Crystal; System; Theory; Remark; Result
reaction (Cp)* → cyclo[CCHCHCHCH]* + H* on Rh(111) precovered with 3.0 I per nm²; periodic surface cell of 1.01 square nanometres; RPBE//rev-vdW-DF2; not checked against measurements; reaction energy (each species adsorbed separately) 0.79 eV
polar orthorhombic (Pca21) ZrO2 with Tb on 6.25% of the cation sites and compensating vacancies on 1.56% of the O sites; stress-free, one quasi-random Zr30Tb2O63 cell, single domain, axis 1 the long one and 3 along the polarization as counted from fluorite; r2SCAN+rVV10; not checked against measurements; "piezoelectric constant d33 -2.0 pm/V; piezoelectric constant d31 -0.1 pm/V; piezoelectric constant d32 -3.8 pm/V; piezoelectric constant d15 -0.5 pm/V; piezoelectric constant d24 10.9 pm/V; piezoelectric constant d33,f of a clamped film (along c) -3.29 pm/V"
the reaction SiN(C(CH3)(NCH3))(CH3)* → Me-amd* + Si* on Ni-terminated δ-Ni2Si(100) (axes b < a < c); Me-amd: N,N'-dimethylacetamidinate; harmonic transition-state theory on rev-vdW-DF2; "this method missed its lab check on barriers; the surface itself rearranges"; "log10 of the forward rate constant in s⁻¹ (200 °C) 6.1; log10 of the forward rate constant in s⁻¹ (300 °C) 7.2; log10 of the forward rate constant in s⁻¹ (400 °C) 7.9; log10 of the backward rate constant in s⁻¹ (300 °C, per site at unit coverages) 9.0"
B3 (zinc blende) Al0.83Sc0.17N with compensating vacancy fractions of 2.08% on the cation site and 2.08% on the N site; relaxed lattice parameters and positions (zero stress), one Al39Sc8N47 SQS, no configurational averaging; PBEsol; not checked against measurements; energy relative to the wurtzite phase 84.4 meV per formula unit